Simulation summary

Q: What does r2SCAN+rVV10 give for Hf(MeCp)2Me(OMe) adsorbed on Ru(0001), with a quarter layer of O in hcp hollows (2×2) (0.57 intact molecules per nm²) (remark: at best metastable, as a reacted form is lower in r2SCAN+rVV10)?
A: The surface preparation energy (distortion to the adsorption geometry) is 0.36 eV, the E_def(adsorbate) is 1.70 eV, the interaction energy of the deformed adsorbate and surface is -4.05 eV and the E_ads,nl (nonlocal dispersion part of the adsorption energy) is -1.39 eV.

Q: What does HSE06 (relaxed in HSE06) give for an intact O₂ molecule in the interstitial space of amorphous In–Ga–Zn oxide (In/Ga/Zn = 2/1/1) (cavity-adjacent site, triplet η¹-O₂ when q = 0, terminal O not metal-coordinated, bound O at r(Zn–O) = 2.49 Å, EC − EF = 0, relative to O₂(g)) (remark: a learned potential made the glass; not checked against measurements, and a related check on crystals missed; without dispersion; one site in one model)?
A: The E^f (q = 0) is 1.28 eV, the E^f (q = -1) is 0.62 eV and the E^f (q = -2) is 0.35 eV.